Computed values

When YV2Si2 in I4/mmm is calculated with DFT (r2SCAN), the electronic density of states at the Fermi level N(EF) is 0.38 per eV per atom. When orthorhombic AlGe in Imm2, orthorhombic is calculated with DFT (r2SCAN), the electronic density of states at the Fermi level N(EF) is 0.19 per eV per atom. We ran DFT (r2SCAN) on Pd12AlSn3 in P4/mmm and found that its electronic density of states at the Fermi level N(EF) is 0.53 per eV per atom. We ran DFT (r2SCAN) on Sr2Pt4AgAs3 in P-4m2 and found that its electronic density of states at the Fermi level N(EF) is 0.41 per eV per atom. When ZrSb2 in I4/mcm is calculated with DFT (r2SCAN), the electronic density of states at the Fermi level N(EF) is 0.12 per eV per atom. We ran r2SCAN+rVV10 on La6Bi2TeSe3 in C2/m and found that its electronic density of states at the Fermi level N(EF) is 0.44 per eV per atom. We ran DFT (r2SCAN) on rhombohedral La2Ni15Au2 in R-3m, rhombohedral and found that its electronic density of states at the Fermi level N(EF) is 1.16 per eV per atom. We ran DFT (r2SCAN) on tetragonal La2NiZn3Ga4 in P-4m2, tetragonal and found that its electronic density of states at the Fermi level N(EF) is 0.43 per eV per atom.